First-principles data

Q: What does DFT-PBEsol give for CaHOBr (P6₃mc)?
A: The hole effective mass m_h* harmonically averaged over directions is 0.962 m₀, the Voigt–Reuss–Hill shear modulus is 19.84 GPa, the Hill Young's modulus E_H is 51.70 GPa, the C11 is 81.05 GPa and the C12 is 34.93 GPa.

Task: estimate the mBJ result for CaHfPb2O6 (F-43m) (remark: doubtful).
Answer: hole effective mass m_h* harmonically averaged over directions 1.732 m₀

Task: estimate the rev-vdW-DF2 result for ordered W₀.₇₅Mo₀.₂₅SeTe (Cm) (uniaxially strained by +1% along [100]) (remark: doubtful).
Answer: hole effective mass m_h* harmonically averaged over directions 0.582 m₀

Q: What does DFT-PBEsol give for ordered Cd₀.₈Zn₀.₂S₀.₈Te₀.₂ (Imm2) (remark: doubtful)?
A: The hole effective mass m_h* harmonically averaged over directions is 0.514 m₀.

Q: What does r2SCAN+D4 give for C₁₈H₁₆O₄S₂ (P2₁/c) (under 2 GPa pressure)?
A: The hole effective mass m_h* harmonically averaged over directions is 2.706 m₀.

Q: What does MS-B86bl give for Al4As3Sb (R3m)?
A: The hole effective mass m_h* harmonically averaged over directions is 0.283 m₀.

Task: estimate the MGGAC result for C₂ClNO (P1̄) (under 1.5 GPa pressure) (remark: doubtful).
Answer: hole effective mass m_h* harmonically averaged over directions 4.439 m₀

Task: estimate the TASK result for ordered Mg₀.₂₅Cd₀.₇₅Te (R3m).
Answer: hole effective mass m_h* harmonically averaged over directions 0.343 m₀

Q: What does DFT (LDA) give for cubic perovskite PbTiO₃?
A: The hole effective mass m_h* harmonically averaged over directions is 0.427 m₀.

Task: estimate the rev-vdW-DF2 result for HgBr₂ (Cmc2₁) (remark: doubtful).
Answer: hole effective mass m_h* harmonically averaged over directions 1.249 m₀

Q: What does DFT (r2SCAN) give for Sr₃SnS₄ (Pm3̄m)?
A: The hole effective mass m_h* harmonically averaged over directions is 0.071 m₀, the Voigt–Reuss–Hill shear modulus is 32.43 GPa, the Hill Young's modulus E_H is 81.17 GPa, the C11 is 125.0 GPa and the C12 is 19.11 GPa.

Q: What does DFT (LDA) give for CaBi₂SnO₆ (R3) (remark: doubtful)?
A: The hole effective mass m_h* harmonically averaged over directions is 8.422 m₀.

Q: What does DFT-PBEsol give for NaSrHfNbO6 (F-43m) (+1% biaxial strain in the (001) plane) (remark: doubtful)?
A: The hole effective mass m_h* harmonically averaged over directions is 1.462 m₀.

Q: What does MGGAC give for Cu₃NbSeTe₃ (R3m)?
A: The hole effective mass m_h* harmonically averaged over directions is 0.421 m₀.

Q: What does hybrid DFT (HSE06) give for Ca2UCdO6 (Fm-3m) (remark: doubtful)?
A: The hole effective mass m_h* harmonically averaged over directions is 1.030 m₀.

Q: What does MVS give for CdTe (P42/mnm) (+2.25% shear strain between [001] and [110])?
A: The hole effective mass m_h* harmonically averaged over directions is 0.467 m₀.
In experiments on unstrained CdTe (zincblende, F-43m), the hole mass is 0.75 m_e.

Task: estimate the DFT (r2SCAN) result for ordered Hf₀.₂₅Zr₀.₇₅O₂ (C2/m).
Answer: hole effective mass m_h* harmonically averaged over directions 1.942 m₀

Q: What does DFT (r2SCAN) give for CaLa₂O₄ (Cmcm) (remark: doubtful)?
A: The hole effective mass m_h* harmonically averaged over directions is 4.168 m₀.

Q: What does rev-vdW-DF2 give for FeTeCl₇ (P1) (remark: doubtful)?
A: The hole effective mass m_h* harmonically averaged over directions is 4.393 m₀.

Task: estimate the DFT-PBEsol result for Pb4CdSe3Te2 (R-3m).
Answer: hole effective mass m_h* harmonically averaged over directions 0.234 m₀

Q: What does HLE16 give for GaBr₂I (C2/m) (under 4 GPa pressure) (remark: doubtful)?
A: The hole effective mass m_h* harmonically averaged over directions is 3.045 m₀.

Task: estimate the HSE06+D3(BJ) result for C₄H₈N₁₀O₈ (P1̄) (-1.5% isotropic strain within the (001) plane) (remark: doubtful).
Answer: hole effective mass m_h* harmonically averaged over directions 7.447 m₀

Q: What does WC give for CsNa₂TaTeSe₃ (Cm)?
A: The hole effective mass m_h* harmonically averaged over directions is 0.891 m₀.

Task: estimate the GLLB-SC result for ordered MoOI₀.₅Cl₃.₅ (P1) (under 2 GPa pressure) (remark: doubtful).
Answer: hole effective mass m_h* harmonically averaged over directions 2.390 m₀